Relaxed structures from a DFT study of the reaction Si2Cl6 → SiCl3* + SiCl3* (dissociative adsorption; SiCl3 = trichlorosilyl) on bare amorphous InGaZnO4

They can include metastable forms, forms that only their symmetry keeps from distorting, and reference structures, such as a clean host or a free molecule. Many lattices were held, and may come from another functional. Learned potentials proposed many of the starting structures, and made any amorphous part.

A slab (6 Cl, 12 Ga, 6 H, 12 In, 51 O, 2 Si and 12 Zn atoms), relaxed in r2SCAN+rVV10 with the first 49 atoms held:
101
Lattice="10.829 0 0 0.3179 10.7511 0 0 0 30" pbc="T T F"
H 6.159 1.301 6.038
H 9.985 6.903 6
O 6.706 1.677 6.732
H 1.831 8.44 6.737
O 10.09 6.826 6.95
O 8.868 9.608 7.05
H 6.772 5.285 7.134
O 2.513 8.651 7.381
H 3.297 10.146 7.561
Zn 3.717 7.121 7.902
Zn 6.086 3.032 8.03
O 6.423 4.947 7.963
O 2.601 5.678 8.016
In 7.698 0.346 8.124
Zn 0.766 6.134 8.088
Ga 9.493 8.29 8.071
O 3.888 10.652 8.162
O 5.386 7.717 8.442
O 4.489 2.702 9.114
O 0.259 7.92 9.051
O 1.716 3.176 9.243
Zn 1.709 9.127 9.236
Ga 4.83 9.322 9.173
O 7.258 2.042 9.269
In 2.622 1.39 9.402
H 9.552 5.044 9.396
O 10.501 5.272 9.447
O 6.345 10.305 9.376
O 8.415 7.617 9.45
In 3.377 4.463 9.578
In 6.727 6.307 9.645
O 9.246 10.389 9.787
O 0.994 0.127 9.881
O 3.435 8.629 10.243
In 5.629 1.426 10.6
O 8.09 4.944 10.619
O 4.987 5.459 10.582
Ga 10.218 0.599 10.681
O 9.913 2.411 10.734
Zn 8.079 2.971 10.749
In 10.23 7.105 10.838
In 7.68 9.351 10.783
In 0.573 3.853 10.89
O 3.678 0.929 11.12
O 2.184 5.177 11.183
Zn 4.381 7.154 11.381
O 6.287 7.765 11.385
O 6.467 2.804 11.964
Zn 2.419 8.977 11.968
O 6.567 0.077 11.974
O 0.573 8.456 11.965
O 10.431 5.534 12.206
Zn 5.718 4.574 12.294
O 1.529 2.489 12.415
Ga 8.698 4.99 12.448
O 8.76 8.31 12.365
O 10.002 0.312 12.534
Ga 2.938 1.269 12.817
O 3.216 7.323 12.907
Ga 10.214 9.299 13.107
O 8.969 3.319 13.203
In 2.409 5.38 13.219
O 7.162 5.695 13.183
Ga 7.092 7.545 13.184
O 2.849 10.257 13.303
In 6.445 1.279 13.596
In 10.685 2.052 13.62
O 4.307 4.604 13.622
O 4.377 1.708 13.897
O 5.712 8.505 14.165
Zn 3.822 8.508 14.352
O 1.319 4.715 14.822
O 6.564 2.957 14.924
Ga 4.716 3.311 14.874
O 8.09 7.82 14.934
O 10.663 9.591 14.904
O 1.43 1.506 14.999
Ga 8.325 3.367 15.003
Zn 1.874 10.414 15.043
O 7.595 10.726 15.007
O 9.489 1.994 15.399
O 9.067 4.978 15.452
Ga 6.863 9.125 15.455
Zn 9.078 0.169 15.635
O 2.487 8.739 15.709
Zn 0.784 8.064 15.878
Ga 10.835 5.064 16.119
Ga 8.557 6.627 16.242
In 1.971 3.057 16.266
O 3.926 3.288 16.47
O 10.432 6.849 16.557
Cl 5.147 6.162 17.183
O 6.641 9.062 17.281
O 0.515 3.889 17.367
Cl 5.556 1.18 17.684
Si 7.044 5.927 17.925
Cl 7.405 3.907 18.101
Cl 9.006 10.738 18.069
Si 6.927 10.309 18.226
Cl 7.157 6.667 19.811
Cl 6.653 9.987 20.191

A slab (6 Cl, 12 Ga, 6 H, 12 In, 51 O, 2 Si and 12 Zn atoms), relaxed in r2SCAN+rVV10 with the first 49 atoms held:
101
Lattice="10.829 0 0 0.3179 10.7511 0 0 0 30" pbc="T T F"
H 6.159 1.301 6.038
H 9.985 6.903 6
O 6.706 1.677 6.732
H 1.831 8.44 6.737
O 10.09 6.826 6.95
O 8.868 9.608 7.05
H 6.772 5.285 7.134
O 2.513 8.651 7.381
H 3.297 10.146 7.561
Zn 3.717 7.121 7.902
Zn 6.086 3.032 8.03
O 6.423 4.947 7.963
O 2.601 5.678 8.016
In 7.698 0.346 8.124
Zn 0.766 6.134 8.088
Ga 9.493 8.29 8.071
O 3.888 10.652 8.162
O 5.386 7.717 8.442
O 4.489 2.702 9.114
O 0.259 7.92 9.051
O 1.716 3.176 9.243
Zn 1.709 9.127 9.236
Ga 4.83 9.322 9.173
O 7.258 2.042 9.269
In 2.622 1.39 9.402
H 9.552 5.044 9.396
O 10.501 5.272 9.447
O 6.345 10.305 9.376
O 8.415 7.617 9.45
In 3.377 4.463 9.578
In 6.727 6.307 9.645
O 9.246 10.389 9.787
O 0.994 0.127 9.881
O 3.435 8.629 10.243
In 5.629 1.426 10.6
O 8.09 4.944 10.619
O 4.987 5.459 10.582
Ga 10.218 0.599 10.681
O 9.913 2.411 10.734
Zn 8.079 2.971 10.749
In 10.23 7.105 10.838
In 7.68 9.351 10.783
In 0.573 3.853 10.89
O 3.678 0.929 11.12
O 2.184 5.177 11.183
Zn 4.381 7.154 11.381
O 6.287 7.765 11.385
O 6.467 2.804 11.964
Zn 2.419 8.977 11.968
O 0.566 8.489 11.917
O 6.585 0.09 11.98
O 10.427 5.546 12.202
Zn 5.725 4.577 12.276
O 1.514 2.453 12.388
Ga 8.694 4.997 12.442
O 8.756 8.326 12.398
O 9.997 0.35 12.543
Ga 2.928 1.269 12.803
O 3.18 7.297 12.899
Ga 10.236 9.328 13.085
In 2.375 5.339 13.225
O 7.166 5.702 13.183
Ga 7.088 7.556 13.184
O 9.024 3.413 13.335
O 2.848 10.261 13.297
In 6.413 1.234 13.632
O 4.306 4.633 13.588
In 10.716 2.089 13.681
O 4.353 1.742 13.892
O 5.719 8.599 14.039
Zn 3.857 8.522 14.28
O 1.174 4.433 14.659
Ga 4.72 3.351 14.848
O 6.541 2.909 14.947
O 10.712 9.565 14.871
O 1.431 1.495 15.043
O 7.928 7.756 15.012
Ga 8.292 3.323 15.08
Zn 1.955 10.421 15.09
O 7.539 10.71 15.121
O 9.44 1.912 15.426
Ga 6.743 9.121 15.485
Zn 9.074 0.063 15.609
Zn 0.948 8.014 15.715
O 2.605 8.74 15.699
O 8.871 4.849 15.926
Ga 10.798 4.905 16.037
O 10.565 6.731 16
In 2.038 3.024 16.293
Ga 8.684 6.694 16.272
O 3.939 3.559 16.431
Cl 3.941 0.435 16.855
O 6.07 8.861 17.155
O 0.579 3.886 17.369
Cl 9.258 9.717 18.009
Si 5.107 9.743 18.066
Si 8.854 7.65 18.452
Cl 3.662 8.63 18.935
Cl 10.597 7.017 19.307
Cl 5.752 0.043 19.506
Cl 7.432 7.577 19.892

A slab (6 Cl, 12 Ga, 6 H, 12 In, 51 O, 2 Si and 12 Zn atoms), relaxed in r2SCAN+rVV10 with the first 49 atoms held:
101
Lattice="10.829 0 0 0.3179 10.7511 0 0 0 30" pbc="T T F"
H 6.159 1.301 6.038
H 9.985 6.903 6
O 6.706 1.677 6.732
H 1.831 8.44 6.737
O 10.09 6.826 6.95
O 8.868 9.608 7.05
H 6.772 5.285 7.134
O 2.513 8.651 7.381
H 3.297 10.146 7.561
Zn 3.717 7.121 7.902
Zn 6.086 3.032 8.03
O 6.423 4.947 7.963
O 2.601 5.678 8.016
In 7.698 0.346 8.124
Zn 0.766 6.134 8.088
Ga 9.493 8.29 8.071
O 3.888 10.652 8.162
O 5.386 7.717 8.442
O 4.489 2.702 9.114
O 0.259 7.92 9.051
O 1.716 3.176 9.243
Zn 1.709 9.127 9.236
Ga 4.83 9.322 9.173
O 7.258 2.042 9.269
In 2.622 1.39 9.402
H 9.552 5.044 9.396
O 10.501 5.272 9.447
O 6.345 10.305 9.376
O 8.415 7.617 9.45
In 3.377 4.463 9.578
In 6.727 6.307 9.645
O 9.246 10.389 9.787
O 0.994 0.127 9.881
O 3.435 8.629 10.243
In 5.629 1.426 10.6
O 8.09 4.944 10.619
O 4.987 5.459 10.582
Ga 10.218 0.599 10.681
O 9.913 2.411 10.734
Zn 8.079 2.971 10.749
In 10.23 7.105 10.838
In 7.68 9.351 10.783
In 0.573 3.853 10.89
O 3.678 0.929 11.12
O 2.184 5.177 11.183
Zn 4.381 7.154 11.381
O 6.287 7.765 11.385
O 6.467 2.804 11.964
Zn 2.419 8.977 11.968
O 0.561 8.491 11.931
O 6.609 0.1 11.972
O 10.428 5.543 12.194
Zn 5.711 4.569 12.309
O 1.501 2.426 12.375
Ga 8.685 5.022 12.435
O 8.752 8.329 12.408
O 9.986 0.353 12.55
Ga 2.924 1.261 12.791
O 3.19 7.302 12.915
Ga 10.237 9.329 13.109
In 2.385 5.349 13.214
O 7.152 5.715 13.185
Ga 7.073 7.573 13.181
O 9.019 3.453 13.347
O 2.79 10.273 13.297
In 6.435 1.238 13.625
O 4.269 4.532 13.608
In 10.698 2.112 13.68
O 4.359 1.657 13.898
O 5.694 8.638 13.988
Zn 3.823 8.557 14.31
O 1.216 4.36 14.608
O 6.542 2.936 14.928
Ga 4.694 3.253 14.875
O 10.664 9.61 14.91
O 7.883 7.777 15.019
O 1.366 1.549 15.097
Ga 8.279 3.4 15.091
Zn 1.911 10.499 15.089
O 7.459 10.726 15.174
O 9.404 1.967 15.432
Ga 6.672 9.125 15.476
Zn 9.019 0.124 15.606
O 10.641 6.755 15.584
Zn 1 8.114 15.809
O 2.642 8.923 15.781
O 8.911 4.918 15.944
Ga 10.842 4.956 15.912
Cl 4.044 6.34 16.135
Ga 8.841 6.8 16.194
In 2.023 3.055 16.338
O 3.986 3.183 16.511
O 5.848 8.652 17.041
O 0.646 4.104 17.354
Si 5.143 7.332 17.562
Cl 8.853 10.1 17.972
Cl 6.5 5.875 18.067
Si 9.332 8.049 18.243
Cl 0.586 8.146 18.419
Cl 3.986 7.704 19.169
Cl 8.661 7.632 20.11

A slab (6 Cl, 12 Ga, 6 H, 12 In, 51 O, 2 Si and 12 Zn atoms), relaxed in r2SCAN+rVV10 with the first 49 atoms held:
101
Lattice="10.829 0 0 0.3179 10.7511 0 0 0 30" pbc="T T F"
H 6.159 1.301 6.038
H 9.985 6.903 6
O 6.706 1.677 6.732
H 1.832 8.44 6.737
O 10.09 6.826 6.95
O 8.868 9.608 7.05
H 6.772 5.285 7.134
O 2.513 8.651 7.381
H 3.297 10.146 7.561
Zn 3.717 7.121 7.902
Zn 6.086 3.032 8.03
O 6.423 4.947 7.963
O 2.601 5.678 8.016
In 7.698 0.346 8.124
Zn 0.766 6.134 8.088
Ga 9.493 8.29 8.071
O 3.888 10.652 8.162
O 5.386 7.717 8.442
O 4.489 2.702 9.114
O 0.259 7.92 9.051
O 1.716 3.176 9.243
Zn 1.709 9.127 9.236
Ga 4.83 9.322 9.173
O 7.258 2.042 9.269
In 2.622 1.39 9.402
H 9.552 5.044 9.396
O 10.501 5.272 9.447
O 8.415 7.617 9.45
O 6.345 10.305 9.376
In 3.377 4.463 9.578
In 6.727 6.307 9.645
O 9.246 10.39 9.787
O 0.994 0.127 9.881
O 3.435 8.628 10.243
In 5.629 1.426 10.6
O 8.09 4.944 10.619
O 4.987 5.459 10.582
Ga 10.218 0.599 10.681
O 9.913 2.411 10.734
Zn 8.079 2.971 10.749
In 10.23 7.105 10.838
In 7.68 9.351 10.783
In 0.573 3.853 10.89
O 3.678 0.929 11.12
O 2.184 5.177 11.183
Zn 4.381 7.154 11.381
O 6.286 7.765 11.385
O 6.467 2.804 11.964
Zn 2.419 8.978 11.968
O 6.566 0.077 11.975
O 0.572 8.456 11.967
O 10.43 5.532 12.205
Zn 5.718 4.574 12.291
O 1.529 2.487 12.415
Ga 8.699 4.986 12.45
O 8.759 8.311 12.367
O 10.005 0.312 12.535
Ga 2.939 1.269 12.818
O 3.214 7.321 12.905
Ga 10.214 9.3 13.111
O 8.97 3.314 13.205
In 2.408 5.38 13.218
O 7.162 5.693 13.181
Ga 7.092 7.543 13.181
O 2.851 10.256 13.304
In 6.447 1.281 13.596
In 10.689 2.05 13.624
O 4.308 4.606 13.619
O 4.377 1.71 13.9
O 5.709 8.503 14.157
Zn 3.819 8.507 14.347
O 1.312 4.706 14.814
O 6.565 2.956 14.929
Ga 4.718 3.315 14.872
O 8.083 7.816 14.937
O 10.664 9.593 14.909
O 1.437 1.506 15.002
Ga 8.327 3.362 15.005
Zn 1.875 10.413 15.043
O 7.598 10.724 15.003
O 9.492 1.99 15.403
O 9.064 4.977 15.445
Ga 6.858 9.127 15.446
Zn 9.076 0.168 15.65
O 2.489 8.737 15.709
Zn 0.788 8.061 15.879
Ga 10.832 5.063 16.113
Ga 8.55 6.622 16.242
In 1.974 3.061 16.266
O 3.926 3.321 16.467
O 10.43 6.847 16.546
O 6.605 9.064 17.265
O 0.512 3.889 17.362
Cl 5.166 6.157 17.431
Cl 5.519 1.185 17.67
Si 7.118 5.92 17.994
Cl 7.487 3.897 18.137
Cl 8.96 10.74 18.083
Si 6.879 10.307 18.218
Cl 7.416 6.671 19.859
Cl 6.572 9.963 20.174
